At the r2SCAN+rVV10 level, tetragonal zinc indium tin arsenide ZnIn₂SnAs₄ (I4̄2m) shows an elongation of the equilibrium crystal habit of 1.05, a flatness of the Wulff polyhedron of 1, an area fraction of the dominant facet family in the Wulff shape of 52 %, an area-averaged γ of the equilibrium crystal shape (ECS) of 0.77 J m⁻², a 5 nm particle formation energy of -0.136 eV atom⁻¹ and an equilibrium morphology sphericity of 0.94.
At the r2SCAN+U level, La3CuO6 (P2/m) shows an elongation of the equilibrium crystal habit of 1.01, a flatness of the Wulff polyhedron of 1.26, an area fraction of the dominant facet family in the Wulff shape of 54 %, an area-averaged γ of the equilibrium crystal shape (ECS) of 0.90 J m⁻², a 5 nm particle formation energy of -2.912 eV atom⁻¹ and an equilibrium morphology sphericity of 0.885.
According to r2SCAN meta-GGA, trigonal strontium nickel oxide Sr₄Ni₃O₉ (P321) has an elongation of the equilibrium crystal habit of 1.33, a flatness of the Wulff polyhedron of 1, an area-averaged γ of the equilibrium crystal shape (ECS) of 1.05 J m⁻² and a 5 nm particle formation energy of -2.021 eV atom⁻¹.
According to r2SCAN+rVV10, rock-salt ScSb (Fm-3m) has an elongation of the equilibrium crystal habit of 1, a flatness of the Wulff polyhedron of 1, an area fraction of the dominant facet family in the Wulff shape of 100 %, an area-averaged γ of the equilibrium crystal shape (ECS) of 0.751 J m⁻², a 5 nm particle formation energy of -0.955 eV atom⁻¹ and an equilibrium morphology sphericity of 0.81.
According to r2SCAN meta-GGA, tetragonal Sc-Cu compound ScCu₂ (I4/mmm) has an elongation of the equilibrium crystal habit of 1.15, a flatness of the Wulff polyhedron of 1, an area fraction of the dominant facet family in the Wulff shape of 33 %, an area-averaged γ of the equilibrium crystal shape (ECS) of 1.588 J m⁻², a 5 nm particle formation energy of -0.056 eV atom⁻¹ and an equilibrium morphology sphericity of 0.93.
According to r2SCAN meta-GGA, monoclinic yttrium nickel germanide Y₃Ni₇Ge₄ (C2/m) has an elongation of the equilibrium crystal habit of 1.09, a flatness of the Wulff polyhedron of 1.07, an area fraction of the dominant facet family in the Wulff shape of 19 %, an area-averaged γ of the equilibrium crystal shape (ECS) of 1.468 J m⁻², a 5 nm particle formation energy of -0.423 eV atom⁻¹ and an equilibrium morphology sphericity of 0.95.
According to r2SCAN meta-GGA, orthorhombic magnesium zinc tin oxide MgZnSnO₄ (Imma) has an elongation of the equilibrium crystal habit of 1.03, a flatness of the Wulff polyhedron of 1.241, an area fraction of the dominant facet family in the Wulff shape of 32 %, an area-averaged γ of the equilibrium crystal shape (ECS) of 1.43 J m⁻², a 5 nm particle formation energy of -1.998 eV atom⁻¹ and an equilibrium morphology sphericity of 0.92.
At the r2SCAN+rVV10 level, tetragonal mercury manganese indium telluride Hg₄MnIn₂Te₈ (I4̄m2) shows an elongation of the equilibrium crystal habit of 1, a flatness of the Wulff polyhedron of 1.013, an area fraction of the dominant facet family in the Wulff shape of 67 %, an area-averaged γ of the equilibrium crystal shape (ECS) of 0.32 J m⁻², a 5 nm particle formation energy of -0.224 eV atom⁻¹ and an equilibrium morphology sphericity of 0.90.
According to r2SCAN meta-GGA, Heusler Co₂MnGe has an elongation of the equilibrium crystal habit of 1, a flatness of the Wulff polyhedron of 1, an area-averaged γ of the equilibrium crystal shape (ECS) of 2.125 J m⁻², a 5 nm particle formation energy of -0.078 eV atom⁻¹ and an equilibrium morphology sphericity of 0.94.
At the r2SCAN meta-GGA level, Y3Al4 (Immm) shows an elongation of the equilibrium crystal habit of 1.13, a flatness of the Wulff polyhedron of 1.07, an area fraction of the dominant facet family in the Wulff shape of 45 %, an area-averaged γ of the equilibrium crystal shape (ECS) of 1.145 J m⁻², a 5 nm particle formation energy of -0.282 eV atom⁻¹ and an equilibrium morphology sphericity of 0.92.
At the r2SCAN+rVV10 level, tetragonal In₄As₃S (I4̄2m) shows an elongation of the equilibrium crystal habit of 1.15, a flatness of the Wulff polyhedron of 1, an area fraction of the dominant facet family in the Wulff shape of 35 %, an area-averaged γ of the equilibrium crystal shape (ECS) of 0.45 J m⁻², a 5 nm particle formation energy of -0.234 eV atom⁻¹ and an equilibrium morphology sphericity of 0.95.
At the r2SCAN+rVV10 level, tetragonal Y₅GeTe₄ (I4/m) shows an elongation of the equilibrium crystal habit of 1, a flatness of the Wulff polyhedron of 1.03, an area fraction of the dominant facet family in the Wulff shape of 45 %, an area-averaged γ of the equilibrium crystal shape (ECS) of 0.68 J m⁻², a 5 nm particle formation energy of -1.370 eV atom⁻¹ and an equilibrium morphology sphericity of 0.84.